Computed values

Within MACE-MPA-0 (machine-learned potential), InYTe$_{2}$ (space group R3m) (remark: without LO-TO splitting) is found to have a highest-frequency Γ mode without LO–TO splitting of 171 1/cm.
Within PET-OMAD-S (machine-learned potential), InAl$_{2}$P$_{3}$ (space group Immm) (remark: without LO-TO splitting) is found to have a highest-frequency Γ mode without LO–TO splitting of 325 1/cm.